With PBEsol, we obtain for W replacing Al at the coincidence heterointerface of Al₃Sc(111) and the Ta-terminated (0001) face of WC-prototype TaN (one solute per 0.87 nm² of interface, lattice-matched at 1:4 surface cells with a 0° twist, mismatch strain of -1.6% and -1.6% taken up by TaN) (remark: not checked against measurements; an idealized interface, with no sites tried inside the TaN) a segregation energy from a substitutional site in bulk Al3Sc (negative if bound) (most stable site) of -0.03 eV.
Calculations on the Mn-for-Sc substitution at the Σ11 (113) symmetric [11̄0] tilt GB in Al₃Sc (L1_2) (solute coverage of one atom per 1.11 nm²) with PBEsol (remark: not checked against measurements) yield a segregation energy from a substitutional site in bulk Al3Sc (negative if bound) (most stable site) of -0.67 eV.
With r²SCAN, we obtain for Cu substituting for Sc at the coincidence interface of Al3Sc(111) with Ti(0001) (substituting for Sc 3.6 Å from the interface plane, one solute atom per 0.87 nm², matched at 1:4 surface cells, rotated by 0°, Ti strained by -1.6% and -1.6%) (remark: not checked against measurements; an idealized interface, with no sites tried inside the Ti) a segregation energy from a substitutional site in bulk Al3Sc (negative if bound) of -0.12 eV.